Q: What does r2SCAN give for the (100) surface plane of BaOSb₂Sr₃ (space group I4mm) (slab thickness = 12.4 Å)?
A: The calculated band gap E_g is 0.00 eV.

Task: estimate the HSE06 result for the (112̄0) surface plane of BaCu₂In (space group R3̄m) (slab thickness = 4.5 Å).
Answer: calculated band gap E_g 0.00 eV

Q: What does HSEsol give for AuBa₂Se (space group Pmmn)?
A: The calculated band gap E_g is 0.00 eV.

Task: estimate the r2SCAN+rVV10 result for the (100) surface plane of CoMoRh₂ (space group I4/mmm) (slab thickness = 7.5 Å).
Answer: calculated band gap E_g 0.00 eV

Q: What does HSE06 give for the (101) surface plane of NbSbSi (space group P4/nmm) (slab thickness = 6.6 Å)?
A: The calculated band gap E_g is 0.00 eV.

Q: What does HISS+SOC give for a (100) slab of AlAu₆Pd₂ (thickness: approx. 14 Å, indexing: ordered cell)?
A: The calculated band gap E_g is 0.00 eV.

Task: estimate the HSE06 result for the (110) surface plane of AuInScZn (space group F4̄3m) (slab thickness = 11.7 Å).
Answer: calculated band gap E_g 0.00 eV

Task: estimate the r2SCAN result for the (11-20) surface of RbGaPH (space group P3m1) (7.9 Å film).
Answer: calculated band gap E_g 1.92 eV

Task: estimate the optB86b-vdW result for the (100) surface plane of BaCaSb (space group P4/nmm) (slab thickness = 12.3 Å).
Answer: calculated band gap E_g 0.00 eV

Q: What does PBEsol+DMFT give for the (100) surface plane of Ge₂Mn₂Pr (space group I4/mmm) (slab thickness = 3.9 Å) (remark: 4f levels left out)?
A: The calculated band gap E_g is 0.00 eV.

Q: What does r2SCAN give for ZnCuCr4Se8 (space group F-43m)?
A: The calculated band gap E_g is 0.00 eV.

Task: estimate the HSE06 result for P₂SbSn₄ (space group R3̄m).
Answer: calculated band gap E_g 0.00 eV